DFT results

RbTlO2 (space group R-3m, no. 166) by a calculation of effective masses (r2SCAN on HSE06's structure, without spin-orbit coupling) → ⟨m_h*⟩ (r²SCAN) 1.97 m_0, electron density-of-states effective mass 0.31 m_0, electron effective mass in the lightest direction 0.29 m_0, electron effective mass in the heaviest direction 0.36 m_0, CB to CB+1 separation ΔE at the CBM k-point 4.23 eV, DOS effective mass m_d* for holes 7.66 m_0